Simulation summary

With ωB97M(2)//PBE0-D3(BJ), we obtain for the gas-phase reaction TaCl4(OtBu) → TaCl3(OtBu) + Cl a bond dissociation enthalpy at 298 K of 382.1 kJ mol⁻¹.
With r²SCAN, we obtain for Sb substituted for Si at the (211) twin boundary of C11b-type WSi₂ (replacing silicon 3.4 Å from the grain-boundary plane, one solute atom for every 0.85 nm²) (remark: not checked against measurements) a segregation energy relative to a substitutional site in bulk WSi₂ (negative = favorable segregation) of 0.02 eV.
Calculations on the gas-phase dissociative ionization e⁻ + SnF4 → SnF3 + F⁺ + 2 e⁻ with r²SCAN-D4//ωB97X-D3(BJ) (remark: not checked against measurements) yield a thermochemical threshold at 0 K of 21.98 eV.
With CCSD(T)//ωB97X-D3(BJ), we obtain for gaseous AlH2 (name: aluminium dihydride) (remark: not checked against measurements) a first vertical ionization energy of 7.86 eV, an electron affinity (vertical) of 0.78 eV, an EA_adiab of 1.12 eV and a negative-ion vertical detachment energy of 1.40 eV.